Crystal & Case & Functional & Remark & Quadrupole coupling C_Q of ¹⁷O [MHz] & Field-gradient asymmetry η \\
\hline
amorphous InGaZnO4 (cooled at 3 K/ps) & O atom (bonded to 1 Ga and 3 Zn; 3.88 Å from the defect) at interstitial H (charge +1; as a hydroxyl; nearest metals Ga at 2.4 Å, In at 2.6 Å, Zn at 2.7 Å, Zn at 2.7 Å and Ga at 2.9 Å) & r²SCAN & such values missed their lab check; a learned potential made the glass & -1.88 & 0.88 \\